Within DFT-PBEsol, monolayer SiS in the SnS structure (in a form with no polar shift, on the polar form's lattice) (remark: not checked against measurements; the gap closes away from the polar form, so it's sensitive to the k-mesh; the gap closes, so it's sensitive to the k-mesh) is found to have a total energy minus that of the polar form of 950.37 meV per 4-atom cell.
Within DFT-r2SCAN, monolayer SiTe in the SnS structure (in a form with no polar shift, on the polar form's lattice) (remark: not checked against measurements; the gap closes away from the polar form, so it's sensitive to the k-mesh; the gap closes, so it's sensitive to the k-mesh) is found to have a total energy minus that of the polar form of 191.51 meV per 4-atom cell.
Within DFT-PBEsol, monolayer SiGeSe₂ in the SnS structure, Si and Se on top, Ge and Se at the bottom (in a form with the polar displacement turned along the zigzag axis, on the polar form's lattice) (remark: not checked against measurements; the gap closes, so it's sensitive to the k-mesh) is found to have a total energy minus that of the polar form of 44.40 meV per 4-atom cell.
Within DFT-r2SCAN, an SnS-type monolayer of Ge₂STe (Ge and S above, Ge and Te below) (in a form that is relaxed from a start with the two planes slid opposite ways, and the metals close together between the chalcogens, on the polar form's lattice) (remark: not checked against measurements; the gap closes away from the polar form, so it's sensitive to the k-mesh) is found to have a total energy minus that of the polar form of -98.04 meV per 4-atom cell.
monolayer PbSnS₂ in the SnS structure, Sn and S on top, Pb and S at the bottom (in a form with the polar displacement turned along the zigzag axis, on the polar form's lattice) was studied in DFT (LDA) (remark: not checked against measurements), where its total energy minus that of the polar form equals 0.68 meV per 4-atom cell.